Task: estimate the GW (G0W0 from PBEsol) result for InGaTeS (Pm) (Pm order with 0% unlike pairs).
Answer: calculated energy band gap 0.89 eV

Q: What does hybrid DFT (HSE06) give for Mn2GeSe4 (I-42m)?
A: The calculated energy band gap is 2.02 eV.

Task: estimate the hybrid DFT (HSE06) result for monoclinic SrO₆Br₂ (C2/c).
Answer: calculated energy band gap 6.00 eV

Task: estimate the hybrid DFT (HSE06) result for monoclinic Pb₃SnTe₄ (C2/m).
Answer: calculated energy band gap 0.91 eV

Q: What does r²SCAN+D3(BJ) give for monoclinic Pt₃TiTeSe₇ (Cm) (-0.8% (001) biaxial strain)?
A: The calculated energy band gap is 0.00 eV.

Task: estimate the evGW0@r²SCAN result for InGa5BP7 (R3m).
Answer: calculated energy band gap 0.88 eV

Q: What does DFT (r2SCAN) give for orthorhombic ZnSiO₃ (Amm2)?
A: The calculated energy band gap is 3.49 eV.

Task: estimate the DFT (r2SCAN) result for tetragonal BaNiGe₃ (I4mm).
Answer: calculated energy band gap 0.00 eV